Simulation summary

formula	symmetry	system	method	remark	result
YLuTa2O8	C2	F substituting for O (site 4 of 4), 6.25% F	r2SCAN	-	net μ<sub>spin</sub> per cell 1 Bohr magnetons; largest single-site spin moment (m<sub>max</sub>) 0.638 Bohr magnetons
NaVO<sub>2</sub>F<sub>2</sub>	P2<sub>1</sub>	lead dopant on a sodium site, 1 in 4	r2SCAN	-	net μ<sub>spin</sub> per cell 1 Bohr magnetons; largest single-site spin moment (m<sub>max</sub>) 0.350 Bohr magnetons
Ti<sub>4</sub>RhCo	P4/mmm	neutral rhodium antisite on the cobalt site, 24-atom cell	PBEsol	doubtful	net μ<sub>spin</sub> per cell 0.320 Bohr magnetons; largest single-site spin moment (m<sub>max</sub>) 0.168 Bohr magnetons
LiScC<sub>2</sub>O<sub>6</sub>	R-3	neutral vacancy on the carbon sublattice, 30-atom cell	PBEsol	-	net μ<sub>spin</sub> per cell 2 Bohr magnetons; largest single-site spin moment (m<sub>max</sub>) 0.627 Bohr magnetons
monoclinic InGaAl3N5	Cm, #8	neutral missing N atom (next to 2 Al and 2 Ga), calculated in a cell of 30 atoms	r2SCAN	doubtful: the run may have ended in a false, metastable or unconverged electronic or spin state	net μ<sub>spin</sub> per cell 0.333 Bohr magnetons; largest single-site spin moment (m<sub>max</sub>) 0.027 Bohr magnetons
stannite Cu2CdSnS4	I-42m	Cr substituting for Cd, 1 in 4	r2SCAN	-	net μ<sub>spin</sub> per cell 4.003 Bohr magnetons; largest single-site spin moment (m<sub>max</sub>) 3.703 Bohr magnetons
AgAuCl<sub>4</sub> (silver tetrachloroaurate)	-	neutral vacancy on the chlorine sublattice (1-fold site) in a sheet, 36-atom cell	r²SCAN+D3(BJ)-ATM	-	net μ<sub>spin</sub> per cell 1 Bohr magnetons; largest single-site spin moment (m<sub>max</sub>) 0.370 Bohr magnetons
In<sub>5</sub>GaP<sub>5</sub>Sb	Pmm2	neutral vacancy on the indium sublattice (site 5 of 5), 24-atom cell	r²SCAN+D3(BJ)-ATM	doubtful: the moment doesn't fit the electron count, so bands are partly filled on this k-mesh	net μ<sub>spin</sub> per cell 1.22 Bohr magnetons; largest single-site spin moment (m<sub>max</sub>) 0.372 Bohr magnetons
WMoSSe<sub>3</sub>	P2/m	bismuth dopant on a selenium site (site 3 of 3), 1 in 12	HSE06+D3(BJ)	doubtful	net μ<sub>spin</sub> per cell 0.251 Bohr magnetons; largest single-site spin moment (m<sub>max</sub>) 0.118 Bohr magnetons
Ba3Cr2S6	R-3c	Sr substituting for Ba, 1 in 12	PBEsol	not the ground state	net μ<sub>spin</sub> per cell 24 Bohr magnetons; largest single-site spin moment (m<sub>max</sub>) 2.804 Bohr magnetons
In<sub>4</sub>Al<sub>3</sub>N<sub>7</sub>	I-4m2	lead dopant on an indium site (site 1 of 2), 25% Pb	PBEsol	doubtful	net μ<sub>spin</sub> per cell 0.119 Bohr magnetons; largest single-site spin moment (m<sub>max</sub>) 0.039 Bohr magnetons
Sn<sub>7</sub>Si<sub>5</sub>	Pm	manganese dopant on a silicon site (site 4 of 5), 1 in 10	PBEsol	doubtful: the moment doesn't fit the electron count, so bands are partly filled on this k-mesh	net μ<sub>spin</sub> per cell 3.594 Bohr magnetons; largest single-site spin moment (m<sub>max</sub>) 3.438 Bohr magnetons
Mn<sub>2</sub>CoAl	F-43m	gold dopant on an aluminum site, 6.25% Au	r2SCAN	doubtful: the run may have ended in a false, metastable or unconverged electronic or spin state	net μ<sub>spin</sub> per cell 126 Bohr magnetons; largest single-site spin moment (m<sub>max</sub>) 3.637 Bohr magnetons
La<sub>2</sub>Sn<sub>2</sub>O<sub>7</sub> (lanthanum stannate)	Fd-3m	chromium dopant on a tin site, 1 in 8	PBEsol	-	net μ<sub>spin</sub> per cell 2 Bohr magnetons; largest single-site spin moment (m<sub>max</sub>) 1.790 Bohr magnetons
MgB<sub>2</sub>C<sub>2</sub>	Pnnm	neutral carbon interstitial, 60-atom cell	PBEsol	doubtful	net μ<sub>spin</sub> per cell 0.284 Bohr magnetons; largest single-site spin moment (m<sub>max</sub>) 0.031 Bohr magnetons
FrNiBr<sub>3</sub>	P6<sub>3</sub>/mmc	neutral bromine antisite on the nickel site, 30-atom cell	PBEsol	doubtful	net μ<sub>spin</sub> per cell 7 Bohr magnetons; largest single-site spin moment (m<sub>max</sub>) 1.321 Bohr magnetons
Ca<sub>2</sub>CoTeO<sub>6</sub>	P2<sub>1</sub>/c	neutral vacancy on the oxygen sublattice (site 3 of 3), 40-atom cell	r²SCAN+rVV10	doubtful: the cell isn't fully relaxed	net μ<sub>spin</sub> per cell 12 Bohr magnetons; largest single-site spin moment (m<sub>max</sub>) 2.628 Bohr magnetons
Cs<sub>2</sub>NaYCl<sub>6</sub> (cesium sodium yttrium chloride)	Fm-3m	neutral vacancy on the cesium sublattice, 30-atom cell	r2SCAN	doubtful: the moment doesn't fit the electron count, so bands are partly filled on this k-mesh	net μ<sub>spin</sub> per cell 0.836 Bohr magnetons; largest single-site spin moment (m<sub>max</sub>) 0.070 Bohr magnetons
HK<sub>2</sub>RbTe	P4/mmm	Br<sub>Te</sub> defect, 1 in 8	r²SCAN+rVV10	doubtful	net μ<sub>spin</sub> per cell 1 Bohr magnetons; largest single-site spin moment (m<sub>max</sub>) 0.036 Bohr magnetons
CaPS<sub>3</sub>	P2<sub>1</sub>/c	antimony dopant on a sulfur site (site 2 of 3), 1 in 24	LDA	-	net μ<sub>spin</sub> per cell 1 Bohr magnetons
Ba3Ti2MnO9	P-3m1	neutral Ti-on-Ba antisite (site 1 of 2), 45-atom cell	HSE06	-	net μ<sub>spin</sub> per cell 11 Bohr magnetons; largest single-site spin moment (m<sub>max</sub>) 2.810 Bohr magnetons
CsNaPbF6	P312	neutral F interstitial, 27-atom cell	r2SCAN	-	net μ<sub>spin</sub> per cell 1 Bohr magnetons; largest single-site spin moment (m<sub>max</sub>) 0.501 Bohr magnetons
Ba<sub>2</sub>VO<sub>4</sub>	P2<sub>1</sub>/c	selenium dopant on an oxygen site (site 3 of 4), 1 in 16	BEEF-vdW	-	net μ<sub>spin</sub> per cell 4 Bohr magnetons; largest single-site spin moment (m<sub>max</sub>) 0.911 Bohr magnetons
Fr2GeP2	Ibam	neutral Ge-on-P antisite, 30-atom cell	r²SCAN+D3(BJ)-ATM	-	net μ<sub>spin</sub> per cell 1 Bohr magnetons; largest single-site spin moment (m<sub>max</sub>) 0.291 Bohr magnetons
ZnMnSiO<sub>5</sub>	P-1	neutral manganese antisite on the zinc site, 32-atom cell	PBEsol	not the ground state	net μ<sub>spin</sub> per cell 17 Bohr magnetons; largest single-site spin moment (m<sub>max</sub>) 3.979 Bohr magnetons
Li2PtH6	Fm-3m	In substituting for Pt, 1 in 8	LDA	-	net μ<sub>spin</sub> per cell 1 Bohr magnetons; largest single-site spin moment (m<sub>max</sub>) 0.042 Bohr magnetons
ZnTe (zinc telluride)	-	silicon dopant on a tellurium site, 1 in 16	PBEsol	doubtful: the moment doesn't fit the electron count, so bands are partly filled on this k-mesh	net μ<sub>spin</sub> per cell 0.881 Bohr magnetons; largest single-site spin moment (m<sub>max</sub>) 0.149 Bohr magnetons
InGaAl2P4	P2221	Zn substituting for Ga, 1 in 4	LDA	doubtful	net μ<sub>spin</sub> per cell 0.001 Bohr magnetons; largest single-site spin moment (m<sub>max</sub>) 0.001 Bohr magnetons
W<sub>2</sub>Mo<sub>2</sub>S<sub>7</sub>Te	Pm	bismuth dopant on a molybdenum site (next to 5 S and 1 Te), 1 in 4	DD-RSH-CAM	doubtful	net μ<sub>spin</sub> per cell 0.500 Bohr magnetons; largest single-site spin moment (m<sub>max</sub>) 0.099 Bohr magnetons
AgCoF4	Cmmm	Ir substituting for Co, 1 in 4	PBEsol	not the ground state	net μ<sub>spin</sub> per cell 12 Bohr magnetons; largest single-site spin moment (m<sub>max</sub>) 2.889 Bohr magnetons
Cs<sub>2</sub>GeBr<sub>6</sub>	Fm-3m	neutral bromine antisite on the germanium site, 36-atom cell	BEEF-vdW	-	net μ<sub>spin</sub> per cell 0.999 Bohr magnetons; largest single-site spin moment (m<sub>max</sub>) 0.287 Bohr magnetons
2H-tungsten telluride	P6<sub>3</sub>/mmc	nickel dopant on a tungsten site, 1 in 8	DSH	doubtful: the moment doesn't fit the electron count, so bands are partly filled on this k-mesh	net μ<sub>spin</sub> per cell 1 Bohr magnetons; largest single-site spin moment (m<sub>max</sub>) 1.077 Bohr magnetons